Calculated properties

near-interface V_O, SiO₂ on the polar faces of GaN, GaN(0001̄)/a-SiO₂, N face, interface 2, 4.8 Å into a-SiO₂, site coordinated by 2 Si; HSE (remark: one site in one model; a metastable level; a nearby site is lower; a lower state of another sort isn't counted; this method missed its lab check; includes rebonding); vertical trap level above EV of GaN, charge state +1 → +2 -0.11 eV; energy gained by relaxing the defect in charge state +2 from the geometry of charge state +1 1.56 eV; ΔQ (+2/+1) 13.3 amu^½ Å